First-principles data

| Compound | Space group | System | Theory | Remark | Result |
|---|---|---|---|---|---|
| Zn2PbO3 | Immm, no. 71 | pressurized to 2.5 GPa | TASK | doubtful | m_h* (harmonic average over directions) 0.922 m0 |
| tetragonal PbTiO3 | P4mm | +1.5% shear strain between [110] and [001] | DFT-PBEsol | doubtful: it relaxed to a cell whose proportions differ from the given one's by over 8% | m_h* (harmonic average over directions) 0.478 m0; strain energy E_s 0.489 meV atom⁻¹; shear stress component 0.825 GPa |
| IrLaH6 | R-3m, no. 166 | - | DFT-PBEsol | - | m_h* (harmonic average over directions) 0.424 m0; G_VRH 48.86 GPa; isotropic Young's modulus in the Voigt–Reuss–Hill (VRH) scheme 120.4 GPa; second-order elastic constant C11 156.3 GPa; second-order elastic constant C12 40.94 GPa; second-order elastic constant C13 41.94 GPa |
| ZnNiLa2O6 | R-3, no. 148 | - | DFT (LDA) | doubtful | m_h* (harmonic average over directions) 3.220 m0 |
| InAgP2SeS5 | P1, no. 1 | - | rev-vdW-DF2 | doubtful | m_h* (harmonic average over directions) 0.985 m0 |
| Sn3GeO8 | Pmmm | +0.5% biaxial strain in the (010) plane | mBJ | - | m_h* (harmonic average over directions) 2.091 m0 |
| VTlF8 | Amm2, no. 38 | +2% [001] uniaxial strain | DFT-HSE06 | doubtful | m_h* (harmonic average over directions) 0.843 m0 |
| Sb4Se2S3 | C2/c, no. 15 | - | r²SCAN+D3(BJ) | - | m_h* (harmonic average over directions) 0.235 m0; median optical transition energy E_med 3.510 eV |